Simulation summary

Compound  Space group  Method  Density of states at the Fermi level [per eV per atom]
Pt4Mg3Sc  Pmma, #51  r²SCAN  0.31
Ga3Zn2Sc  Cmmm, #65  r²SCAN  0.30
AuPd6Mg5  Immm, #71  r²SCAN  0.20
In2Y6C  Fm-3m, #225  r²SCAN  0.55
Zn17ScSr  R3m, #160  r²SCAN  0.25
V5CrRu2  I4/mmm  r²SCAN  0.39
Zr2CrNi9  P4/mmm  r²SCAN  0.66
CuSc2Si  Amm2, #38  r²SCAN  0.49
InRhCa2  Cm, #8  r2SCAN+rVV10  0.59
Ga4Sr5  C2/m, #12  r²SCAN  0.59
NiSc2P2  P6_3/mmc, #194  r²SCAN  0.35
PtBa2Sb3  Fmmm, #69  r2SCAN+rVV10  0.45